Relaxed structures from a DFT study of these cases:
- W on Zn's site with added H near the interface of amorphous Al2O3 on amorphous InGaZn4O7
- W on Zn's site near the interface of amorphous Al2O3 on amorphous InGaZn4O7

They can include metastable forms and reference structures, such as a clean host or a free molecule. Learned potentials proposed many of the starting structures, and made any amorphous part.

A periodic cell (Al52Ga11HIn11O155WZn43, charge +3), relaxed in r2SCAN:
274
Lattice="11 0 0 0 11 0 0 0 25.5228" pbc="T T T"
O 2.167 0.32 0.008
Zn 3.556 4.401 0.045
Al 3.601 1.352 0.076
Zn 0.537 1.321 0.198
O 5.497 3.889 0.171
O 8.553 7.768 0.203
Al 10.682 4.575 0.363
Zn 2.257 6.957 0.375
Zn 10.512 7.897 0.408
Zn 5.098 8.641 0.405
Ga 6.639 0.502 0.508
O 6.993 9.732 0.622
In 7.558 5.835 0.67
O 3.216 8.839 0.796
Zn 8.607 2.312 1.415
O 2.999 5.599 1.456
O 6.02 7.207 1.484
O 10.412 1.548 1.845
O 3.901 1.863 1.751
O 6.856 1.364 2.121
O 7.734 3.991 2.053
O 0.893 7.586 2.105
In 5.675 3.186 2.231
O 10.857 4.451 2.168
In 7.748 8.464 2.166
Zn 4.462 6.509 2.401
Zn 1.374 5.68 2.595
O 8.732 6.611 2.59
Zn 2.382 8.87 2.607
Zn 10.655 10.887 2.792
O 1.659 10.655 3.029
Ga 3.053 0.924 3.1
O 9.523 9.344 3.076
Zn 0.342 2.745 3.178
O 4.824 4.836 3.344
Zn 10.471 7.631 3.469
In 8.978 4.788 3.585
O 3.807 7.902 3.658
O 6.98 9.597 3.743
Zn 6.305 0.565 3.81
O 4.381 10.908 3.893
O 2.116 2.32 3.999
O 5.4 2.431 4.316
O 1.954 5.417 4.487
Zn 5.267 8.966 4.452
O 10.205 3.339 4.746
In 3.446 3.811 4.723
Ga 8.663 10.015 4.726
O 10.315 0.151 4.844
Zn 5.783 5.692 4.761
O 0.933 8.366 4.841
Zn 1.116 10.302 4.999
O 9.913 6.374 5.083
Zn 2.589 7.261 5.055
O 7.578 4.93 5.208
O 7.685 0.52 5.396
O 6.376 7.323 5.503
Zn 4.293 0.455 5.762
In 0.362 4.825 5.787
Zn 9.401 1.649 5.867
In 6.495 3.118 5.95
Ga 8.139 6.768 5.893
O 8.831 8.731 6.115
O 2.405 0.168 6.207
O 4.825 4.537 6.162
O 5.205 9.729 6.325
Zn 1.333 1.71 6.475
In 10.784 7.974 6.556
O 1.883 3.549 6.702
O 3.244 7.668 6.842
Zn 6.677 10.874 6.978
O 5.376 1.511 7.072
Zn 5.221 7.939 7.052
O 8.125 2.616 7.157
Zn 2.813 9.571 7.414
O 10.705 1.487 7.517
O 0.529 6.164 7.454
O 8.579 6.691 7.729
O 0.889 9.225 7.736
Zn 4.657 5.132 7.964
Zn 2.232 6.836 8.263
Zn 9.704 2.876 8.528
O 5.609 6.79 8.532
Zn 0.092 10.811 8.453
Zn 4.16 1.204 8.566
Ga 1.957 3.758 8.562
Zn 6.922 2.26 8.659
In 8.249 8.526 8.727
O 7.09 10.33 8.833
Zn 10.194 5.694 8.9
O 3.833 10.302 8.932
O 5.881 4.004 9.002
Zn 7.246 5.633 8.998
O 3.065 5.135 9.091
O 2.801 2.318 9.315
O 0.352 3.935 9.424
O 8.738 4.463 9.381
O 9.566 9.946 9.518
O 5.586 1.509 10.012
O 8.52 2.005 9.989
O 2.549 7.485 10.069
Zn 5.538 10.42 10.117
O 1.117 10.832 10.145
O 10.49 7.053 10.26
O 7.573 7.292 10.331
Ga 8.441 0.206 10.354
Zn 5.612 7.46 10.372
Ga 5.374 3.231 10.63
In 2.808 9.534 10.659
In 1.914 1.517 10.985
Zn 3.418 5.708 10.994
Ga 8.472 3.627 11.111
Ga 1.054 7.192 11.13
Zn 10.682 9.741 11.174
O 4.798 8.966 11.265
Zn 0.375 4.372 11.366
O 6.751 3.966 11.582
Zn 8.987 6.959 11.624
O 7.02 10.732 11.586
O 3.357 0.268 11.826
O 9.611 0.197 11.87
O 9.591 4.934 11.877
O 5.019 6.279 11.911
H 6.711 0.571 11.964
O 4.1 3.532 12.004
O 1.171 8.795 12.005
O 0.582 2.579 12.141
O 1.695 5.71 12.126
O 9.39 8.604 12.645
Zn 6.523 5.433 12.783
Ga 10.07 1.616 12.868
O 8.474 2.523 12.925
Zn 4.817 7.952 13.002
Zn 7.93 9.727 13.099
Al 4.007 0.468 13.402
O 5.45 1.627 13.547
O 7.989 6.247 13.698
Zn 0.029 8.645 13.667
Zn 9.675 5.324 13.8
W 4.264 3.234 13.851
O 3.069 7.533 13.871
O 2.979 1.813 13.959
Al 1.99 6.112 14.016
O 6.429 8.5 14.084
Ga 7.171 2.284 14.186
Zn 1.195 2.697 14.207
O 2.86 4.46 14.175
O 0.252 6.768 14.228
O 0.002 1.13 14.319
O 6.063 4.02 14.383
O 4.21 10.027 14.398
O 10.7 3.953 14.521
O 7.273 10.835 14.604
O 1.284 9.656 14.801
Al 7.625 7.445 14.973
Al 2.876 8.892 14.977
Al 5.845 9.888 15.273
Al 0.333 10.967 15.541
O 7.842 1.964 15.867
O 4.279 2.973 15.862
O 1.833 5.941 15.92
O 9.124 7.821 15.851
Al 6.056 4.993 16.046
Al 0.223 6.788 16.047
O 9.698 10.41 16
Al 8.16 0.246 16.082
O 4.378 5.535 16.082
Al 10.824 3.925 16.244
Al 2.942 4.394 16.219
O 6.702 6.605 16.172
O 1.514 3.23 16.253
O 5.343 0.216 16.561
O 3.214 8.353 16.605
O 6.497 9.037 16.704
O 10.218 5.537 16.757
O 7.499 4.332 16.918
O 0.927 0.571 16.985
Al 9.752 8.964 17.025
Al 4.798 1.8 17.114
O 0.393 8.258 17.06
O 9.864 2.984 17.302
Al 3.555 6.466 17.461
Al 1.608 1.996 17.574
Al 7.982 2.673 17.558
Al 8.678 5.442 17.664
O 7.738 0.097 17.799
Al 6.429 7.558 17.807
Al 1.967 8.658 17.88
O 3.278 1.56 17.974
O 3.072 4.692 17.97
Al 6.102 10.327 18.023
O 6.105 2.549 18.099
O 5.063 6.569 18.433
O 7.799 6.678 18.553
O 2.43 7.172 18.638
O 9.471 9.458 18.696
O 2.264 10.072 18.84
O 1.079 2.955 18.944
O 8.755 1.97 19.119
O 5.902 8.873 19.057
Al 10.195 3.109 19.175
O 9.151 4.612 19.187
Al 8.943 0.195 19.285
O 5.141 0.253 19.337
Al 3.364 0.382 19.302
Al 2.506 4.191 19.558
Al 5.727 3.139 19.723
O 3.939 3.104 20.13
O 6.451 4.732 20.062
O 1.114 5.309 20.083
Al 5.185 5.963 20.098
O 0.731 8.438 20.116
Al 9.996 8.533 20.096
Al 8.142 5.668 20.223
O 10.677 0.295 20.261
Al 2.008 6.97 20.354
Al 1.187 10.169 20.434
O 9.313 7.028 20.5
O 3.562 5.587 20.639
Al 5.019 8.669 20.59
O 7.764 10.816 20.584
O 2.447 0.444 20.811
Al 6.133 0.388 20.935
O 10.53 3.052 20.987
O 3.292 8.348 20.985
O 5.943 2.124 21.151
O 5.862 7.192 21.188
Al 0.552 4.402 21.461
Al 10.751 1.445 21.704
O 9.54 9.215 21.68
O 5.276 10.015 21.663
Al 4.29 2.644 21.871
O 2.17 3.791 22.053
O 8.35 5.581 22.071
O 1.817 6.654 22.156
Al 9.026 7.321 22.233
Al 8.408 10.495 22.259
O 0.949 10.088 22.365
O 9.235 1.14 22.544
Al 3.279 5.349 22.528
Al 2.356 0.334 22.605
O 3.979 1.157 22.775
O 4.71 4.107 22.825
Al 2.96 8.086 22.766
O 6.822 0.353 22.981
O 1.076 1.627 22.96
O 10.769 4.847 22.994
O 7.624 7.97 23.026
Al 5.968 7.244 23.105
O 4.206 6.848 23.157
O 10.43 7.516 23.321
O 7.546 3.401 23.416
Al 8.948 4.598 23.371
Al 10.614 9.338 23.397
Al 5.053 10.578 23.407
O 3.249 9.86 23.505
Al 7.895 1.683 23.558
Al 0.811 6.368 23.685
Al 1.648 3.266 23.791
O 8.954 9.969 23.929
Al 6.034 4.237 24.013
O 2.278 5.101 24.108
O 5.748 8.892 24.117
O 6.517 5.904 24.238
O 1.933 7.874 24.248
Al 7.696 8.904 24.586
O 3.026 2.737 24.771
Al 2.119 9.575 25.035
O 5.035 0.426 25.107
O 0.394 3.16 25.123
O 0.293 9.554 25.111
O 9.07 4.741 25.154
O 8.009 1.478 25.282
O 0.346 6.144 25.457

A periodic cell (Al52Ga11HIn11O155WZn43, charge +2, net moment 1 μB), relaxed in r2SCAN:
274
Lattice="11 0 0 0 11 0 0 0 25.5228" pbc="T T T"
O 2.183 0.329 0.029
Al 3.623 1.359 0.068
Zn 3.564 4.397 0.06
Zn 0.546 1.318 0.218
O 5.527 3.916 0.183
O 8.553 7.74 0.19
Al 10.683 4.568 0.368
Zn 2.232 6.979 0.422
Zn 10.512 7.901 0.41
Zn 5.089 8.65 0.401
Ga 6.648 0.505 0.527
O 7.005 9.734 0.6
In 7.548 5.804 0.663
O 3.216 8.85 0.825
Zn 8.616 2.327 1.423
O 6.02 7.188 1.443
O 2.979 5.585 1.462
O 3.94 1.892 1.725
O 10.408 1.559 1.843
O 6.867 1.381 2.136
O 7.751 4.002 2.081
O 0.883 7.587 2.052
In 7.737 8.443 2.133
O 10.837 4.466 2.165
In 5.692 3.197 2.271
Zn 4.456 6.514 2.369
Zn 1.346 5.686 2.605
O 8.748 6.628 2.632
Zn 2.334 8.882 2.662
Zn 10.685 10.894 2.801
Ga 3.022 0.943 3.046
O 9.513 9.365 2.968
O 1.644 10.673 3.056
Zn 0.329 2.766 3.17
O 4.876 4.873 3.323
Zn 10.452 7.648 3.444
O 3.782 7.874 3.635
In 8.956 4.808 3.652
O 6.925 9.56 3.67
Zn 6.3 0.584 3.824
O 2.141 2.414 3.836
O 4.389 10.968 3.798
O 5.399 2.492 4.416
Zn 5.205 8.985 4.423
O 1.933 5.412 4.475
In 3.445 3.829 4.636
Ga 8.623 9.989 4.624
O 10.195 3.339 4.73
O 0.935 8.32 4.731
O 10.246 0.145 4.8
Zn 5.702 5.799 4.817
O 9.961 6.256 5.108
Zn 2.605 7.246 5.08
O 7.528 5.029 5.247
Zn 1.008 10.283 5.18
O 7.616 0.413 5.362
Zn 4.285 0.621 5.65
O 6.329 7.402 5.594
Zn 9.375 1.591 5.836
In 0.389 4.768 5.801
O 8.898 8.619 5.84
Ga 8.102 6.838 5.905
O 2.437 0.286 6.138
O 4.616 4.7 6.095
In 6.396 3.291 6.153
O 4.934 9.769 6.199
In 10.779 7.866 6.476
O 1.835 3.551 6.768
Zn 1.437 1.649 6.918
O 3.231 7.663 6.858
Zn 6.533 10.81 6.877
O 5.326 1.492 7.096
O 8.152 2.501 7.064
Zn 5.286 8.133 7.206
O 0.788 9.472 7.231
Zn 2.876 9.616 7.293
O 10.649 1.488 7.547
O 0.587 6.154 7.479
O 8.684 6.829 7.736
Zn 4.659 5.135 7.982
O 6.226 4.046 8.22
Zn 2.351 6.735 8.272
Zn 9.63 2.904 8.425
O 6.656 9.663 8.419
Zn 10.895 10.723 8.355
Zn 4.076 1.158 8.588
Ga 1.966 3.728 8.637
O 5.589 6.785 8.551
Zn 6.903 2.276 8.658
Zn 7.282 5.616 8.825
O 3.855 10.25 8.878
Zn 10.271 5.748 8.965
In 8.222 8.483 8.977
O 2.424 2.015 9.122
O 3.159 4.991 9.221
O 8.813 4.508 9.293
O 0.365 3.976 9.465
O 9.423 10.076 9.534
O 5.597 1.416 9.88
O 8.497 2.051 9.944
O 1.067 10.536 9.901
O 2.546 7.522 9.979
Zn 5.767 10.345 10.086
Zn 5.521 7.451 10.347
O 7.547 7.14 10.438
O 10.529 7.073 10.378
In 2.848 9.536 10.58
Ga 8.711 0.416 10.729
In 1.378 1.307 10.89
Ga 8.49 3.648 10.987
Ga 1.187 7.173 11.148
Zn 3.562 5.217 11.21
Zn 10.694 9.681 11.15
Ga 5.559 2.463 11.339
O 6.719 3.909 11.349
O 4.819 9.038 11.296
Zn 0.43 4.401 11.379
O 7.269 10.573 11.373
O 10.276 0.663 11.691
Zn 9.012 7.048 11.73
O 2.895 0.235 11.876
O 9.602 4.824 11.865
O 5.01 6.313 11.874
O 1.228 8.767 12.029
O 4.156 3.477 12.084
O 1.782 5.673 12.13
O 0.833 2.743 12.265
Zn 6.616 5.464 12.53
O 9.423 8.837 12.586
O 5.308 1.343 12.858
O 8.403 2.313 12.907
Zn 4.766 7.96 12.974
Zn 7.697 9.688 12.999
Ga 10.195 1.994 13.137
Al 3.874 0.331 13.269
O 8.062 6.315 13.565
Zn 0.055 8.661 13.634
Zn 9.684 5.265 13.773
W 4.559 3.042 13.947
O 3.075 7.447 13.91
Al 2 6.015 13.999
O 0.189 6.72 14.112
O 6.44 8.477 14.085
Ga 7.071 2.096 14.231
Zn 1.56 2.681 14.187
O 5.635 4.852 14.244
O 0.259 1.144 14.323
O 3.293 1.651 14.31
O 2.93 4.357 14.286
H 4.912 5.516 14.319
O 4.19 9.931 14.346
O 10.538 3.703 14.412
O 7.189 10.886 14.603
O 1.279 9.587 14.864
Al 7.617 7.383 14.95
Al 2.867 8.817 14.998
Al 5.798 9.887 15.264
Al 0.381 10.968 15.556
O 1.662 5.88 15.842
O 9.133 7.812 15.812
O 8.005 1.912 15.894
Al 0.087 6.782 15.945
O 4.668 3.263 16.036
O 9.722 10.391 15.959
Al 8.172 0.202 16.076
Al 10.806 3.853 16.131
O 4.278 5.75 16.114
O 1.527 3.231 16.237
Al 2.902 4.503 16.181
Al 5.895 4.954 16.162
O 6.749 6.532 16.199
O 5.334 0.218 16.561
O 10.086 5.465 16.558
O 3.183 8.339 16.648
O 6.424 8.998 16.687
O 7.417 4.262 16.919
O 0.908 0.558 17.041
Al 9.758 8.956 17.005
Al 4.885 1.836 17.129
O 0.356 8.178 17.069
O 9.924 2.985 17.308
Al 8.027 2.633 17.547
Al 1.622 2.005 17.551
Al 8.616 5.396 17.59
Al 3.574 6.522 17.553
O 7.742 -0.001 17.792
Al 6.449 7.533 17.808
O 3.314 1.579 17.919
Al 1.913 8.644 17.892
O 3.047 4.741 17.956
Al 6.083 10.295 18.01
O 6.195 2.448 18.19
O 5.107 6.528 18.472
O 7.825 6.657 18.544
O 2.439 7.199 18.693
O 9.503 9.442 18.686
O 2.25 10.069 18.833
O 1.13 2.942 18.954
O 8.812 1.926 19.089
Al 10.233 3.099 19.145
O 9.164 4.594 19.13
O 5.916 8.845 19.064
O 5.122 0.21 19.335
Al 8.953 0.162 19.272
Al 3.354 0.39 19.261
Al 2.519 4.188 19.539
Al 5.775 3.12 19.755
O 3.971 3.114 20.113
O 6.49 4.716 20.087
O 1.133 5.302 20.099
Al 5.217 5.938 20.142
O 0.746 8.436 20.127
Al 10.015 8.525 20.092
Al 8.191 5.652 20.192
O 10.686 0.274 20.272
Al 2.017 6.969 20.389
Al 1.2 10.17 20.433
O 9.341 7.017 20.492
Al 5.025 8.66 20.597
O 7.769 10.81 20.582
O 3.582 5.584 20.657
O 2.464 0.449 20.797
Al 6.127 0.367 20.912
O 10.542 3.042 20.969
O 3.303 8.346 21.013
O 5.937 2.095 21.176
O 5.872 7.19 21.208
Al 0.575 4.375 21.463
Al 10.753 1.438 21.697
O 9.546 9.205 21.674
O 5.29 10.005 21.671
Al 4.271 2.64 21.867
O 2.199 3.766 22.054
O 8.386 5.565 22.054
O 1.833 6.647 22.176
Al 9.041 7.31 22.225
Al 8.415 10.487 22.258
O 0.969 10.078 22.361
O 9.241 1.135 22.544
Al 3.293 5.341 22.541
Al 2.365 0.327 22.596
O 3.979 1.151 22.779
O 4.724 4.097 22.822
Al 2.978 8.081 22.793
O 6.839 0.331 23.002
O 1.08 1.62 22.955
O 10.79 4.816 22.997
O 7.639 7.962 23.021
Al 5.982 7.238 23.11
O 4.22 6.836 23.176
O 10.449 7.507 23.31
O 7.555 3.387 23.408
Al 8.958 4.584 23.366
Al 10.631 9.329 23.392
Al 5.07 10.575 23.411
O 3.26 9.858 23.521
Al 7.902 1.67 23.567
Al 0.827 6.356 23.696
Al 1.656 3.261 23.797
O 8.973 9.957 23.926
Al 6.045 4.226 24.01
O 2.284 5.088 24.108
O 5.756 8.878 24.114
O 6.547 5.888 24.213
O 1.949 7.867 24.269
Al 7.706 8.897 24.58
O 3.05 2.74 24.758
O 5.052 0.423 25.108
O 0.411 3.153 25.135
O 0.306 9.558 25.104
Al 2.132 9.578 25.054
O 9.07 4.716 25.154
O 8.013 1.485 25.293
O 0.335 6.133 25.446

A periodic cell (Al52Ga11HIn11O155WZn43, charge +2, net moment 1 μB), relaxed in r2SCAN:
274
Lattice="11 0 0 0 11 0 0 0 25.5228" pbc="T T T"
O 2.166 0.326 0.033
Zn 3.554 4.404 0.046
Al 3.605 1.356 0.07
Zn 0.526 1.318 0.182
O 5.514 3.916 0.176
O 8.533 7.734 0.187
Al 10.665 4.573 0.355
Zn 2.223 6.973 0.399
Zn 10.495 7.901 0.388
Zn 5.081 8.658 0.399
Ga 6.643 0.511 0.52
In 7.521 5.806 0.639
O 6.999 9.741 0.593
O 3.209 8.85 0.816
Zn 8.606 2.339 1.413
O 6.011 7.193 1.448
O 2.967 5.591 1.451
O 3.932 1.884 1.73
O 10.405 1.574 1.829
O 0.89 7.591 2.048
O 6.858 1.397 2.126
O 7.74 4.024 2.063
In 7.734 8.451 2.118
O 10.824 4.472 2.156
In 5.678 3.208 2.252
Zn 4.432 6.531 2.354
Zn 1.338 5.69 2.589
Zn 2.335 8.894 2.635
O 8.76 6.659 2.657
Zn 10.69 10.903 2.762
O 9.514 9.384 2.939
Ga 3.024 0.95 3.059
O 1.647 10.678 3.058
Zn 0.335 2.767 3.152
O 4.835 4.878 3.297
Zn 10.45 7.668 3.413
In 8.97 4.813 3.617
O 3.779 7.898 3.633
O 6.928 9.593 3.637
Zn 6.281 0.628 3.824
O 4.381 10.98 3.839
O 2.135 2.414 3.851
O 5.408 2.527 4.388
Zn 5.23 8.999 4.394
O 1.918 5.421 4.467
In 3.436 3.834 4.648
Ga 8.62 10.021 4.582
O 10.202 3.354 4.71
O 0.904 8.336 4.733
O 10.25 0.16 4.764
Zn 5.695 5.795 4.752
Zn 2.569 7.258 5.039
O 9.954 6.267 5.114
Zn 0.995 10.297 5.147
O 7.526 5.049 5.196
O 7.632 0.457 5.318
O 6.309 7.397 5.527
Zn 4.266 0.539 5.709
Zn 9.381 1.614 5.781
In 0.382 4.775 5.798
Ga 8.089 6.854 5.828
O 8.857 8.658 5.823
In 6.403 3.329 6.106
O 4.623 4.729 6.088
O 2.411 0.238 6.167
O 5.072 9.76 6.207
In 10.736 7.865 6.457
O 1.847 3.566 6.741
O 3.172 7.673 6.834
Zn 1.462 1.657 6.936
Zn 6.588 10.867 6.86
O 8.161 2.553 6.99
O 5.318 1.526 7.08
Zn 5.157 8.062 7.089
O 0.719 9.446 7.267
Zn 2.721 9.584 7.372
O 10.651 1.473 7.512
O 0.567 6.17 7.494
O 8.667 6.874 7.671
Zn 4.681 5.143 7.988
O 6.261 4.082 8.204
Zn 9.628 2.915 8.329
Zn 2.347 6.729 8.283
Zn 10.934 10.754 8.396
O 5.611 6.856 8.506
Zn 4.077 1.074 8.574
Zn 6.809 2.228 8.563
Ga 2.002 3.745 8.614
O 6.878 10.122 8.593
Zn 7.309 5.684 8.72
In 8.166 8.581 8.783
O 3.831 10.179 8.833
O 2.451 2.018 9.048
Zn 10.362 5.75 9.005
O 8.84 4.583 9.223
O 3.176 5.025 9.215
O 0.386 3.951 9.429
O 9.524 9.966 9.584
O 8.423 2.03 9.763
O 5.539 1.427 9.881
O 1.112 10.607 9.931
O 2.408 7.572 9.965
O 7.61 7.286 10.329
Zn 5.596 7.47 10.343
Zn 5.848 10.444 10.266
Ga 8.77 0.404 10.525
In 2.879 9.534 10.593
Ga 8.454 3.64 10.754
O 10.523 6.577 10.776
In 1.479 1.386 10.895
Ga 5.542 2.463 11.348
Zn 3.607 5.197 11.272
Ga 1.189 7.169 11.263
O 4.888 9.051 11.29
Zn 10.777 9.909 11.3
O 6.775 3.844 11.382
Zn 0.498 4.409 11.354
O 10.264 0.908 11.541
O 7.373 10.851 11.533
Zn 8.923 7.334 11.731
O 5.091 6.311 11.837
O 2.937 0.212 11.876
O 9.689 3.951 12.028
O 1.198 8.8 12.049
O 4.178 3.482 12.098
O 1.87 5.672 12.16
O 1.082 2.808 12.285
H 7.96 1.208 12.614
O 9.452 9 12.629
Zn 6.561 5.346 12.665
O 5.314 1.34 12.836
Ga 10.204 2.247 13.043
Zn 4.814 7.906 13.004
Zn 7.713 9.78 13.087
O 8.273 1.914 13.219
Al 3.886 0.354 13.291
O 8.154 6.351 13.42
Zn 9.747 5.271 13.626
Zn 0.052 8.634 13.692
O 3.079 7.493 13.877
W 4.611 3.062 13.988
Al 2.097 6 14.026
O 0.217 6.686 14.088
O 6.489 8.472 14.072
O 0.191 1.18 14.2
Zn 1.611 2.632 14.216
O 3.315 1.638 14.349
O 2.958 4.368 14.299
O 5.875 4.568 14.295
O 4.209 9.932 14.339
O 10.468 3.719 14.433
Ga 6.863 1.92 14.53
O 7.154 10.85 14.729
O 1.276 9.632 14.838
Al 7.695 7.374 14.886
Al 2.861 8.85 14.979
Al 5.752 9.857 15.323
Al 0.36 0.04 15.47
O 9.195 7.855 15.736
O 1.717 5.918 15.853
Al 0.127 6.762 15.938
O 7.99 1.875 16.025
Al 5.927 5.01 16.04
O 9.74 10.413 15.972
O 4.548 3.26 16.083
Al 10.788 3.862 16.139
O 4.325 5.779 16.119
Al 8.189 0.176 16.171
O 1.513 3.266 16.227
Al 2.974 4.486 16.177
O 6.873 6.534 16.166
O 5.295 0.205 16.608
O 10.089 5.486 16.568
O 3.195 8.385 16.625
O 6.333 8.958 16.723
O 7.383 4.264 16.94
O 0.926 0.603 16.952
O 0.387 8.17 17.049
Al 9.81 8.961 16.987
Al 4.848 1.842 17.143
O 9.919 2.997 17.322
Al 1.616 2.03 17.532
Al 3.581 6.514 17.545
Al 8.002 2.675 17.61
Al 8.586 5.408 17.565
Al 6.447 7.525 17.825
O 7.72 10.908 17.848
Al 1.935 8.659 17.862
O 3.289 1.587 17.952
O 3.045 4.753 17.96
Al 6.042 10.271 18.043
O 6.171 2.429 18.218
O 5.102 6.545 18.487
O 7.822 6.66 18.557
O 2.453 7.224 18.685
O 9.543 9.426 18.679
O 2.198 10.084 18.83
O 1.119 2.943 18.954
O 8.812 1.9 19.093
Al 10.226 3.094 19.142
O 9.125 4.572 19.118
O 5.936 8.836 19.11
Al 8.94 0.135 19.288
Al 3.318 0.388 19.27
O 5.082 0.185 19.362
Al 2.504 4.189 19.525
Al 5.744 3.123 19.766
O 3.945 3.12 20.127
O 6.47 4.714 20.1
O 1.126 5.306 20.093
Al 5.204 5.941 20.145
Al 10.016 8.5 20.091
Al 8.177 5.643 20.187
O 0.742 8.42 20.163
O 10.671 0.265 20.288
Al 2.015 6.974 20.38
Al 1.18 10.16 20.441
O 9.348 6.991 20.497
Al 5.019 8.659 20.616
O 7.751 10.809 20.599
O 3.568 5.593 20.663
O 2.442 0.438 20.811
Al 6.104 0.362 20.911
O 10.531 3.044 20.97
O 3.294 8.353 21.02
O 5.91 2.089 21.185
O 5.853 7.182 21.228
Al 0.565 4.38 21.456
Al 10.739 1.439 21.698
O 9.526 9.192 21.668
O 5.282 10.003 21.693
Al 4.245 2.638 21.873
O 2.181 3.766 22.063
O 8.359 5.564 22.055
O 1.82 6.645 22.174
Al 9.024 7.307 22.222
Al 8.401 10.483 22.261
O 0.953 10.072 22.378
O 9.23 1.133 22.549
Al 3.276 5.346 22.539
Al 2.347 0.322 22.605
O 3.957 1.153 22.796
O 4.701 4.096 22.828
Al 2.961 8.083 22.791
O 6.828 0.329 23.025
O 1.061 1.617 22.967
O 10.774 4.823 22.99
O 7.624 7.957 23.024
Al 5.962 7.237 23.111
O 4.198 6.839 23.192
O 10.427 7.505 23.318
O 7.541 3.386 23.405
Al 8.946 4.582 23.356
Al 10.616 9.325 23.392
Al 5.057 10.578 23.419
O 3.247 9.857 23.528
Al 7.891 1.67 23.565
Al 0.807 6.356 23.687
Al 1.64 3.263 23.796
O 8.963 9.952 23.926
Al 6.03 4.222 23.998
O 2.267 5.092 24.112
O 5.745 8.876 24.12
O 6.523 5.886 24.212
O 1.923 7.874 24.264
Al 7.689 8.898 24.573
O 3.023 2.741 24.773
Al 2.116 9.579 25.049
O 5.037 0.422 25.118
O 0.387 3.158 25.125
O 9.053 4.721 25.144
O 0.288 9.562 25.111
O 8.012 1.49 25.292
O 0.32 6.137 25.444
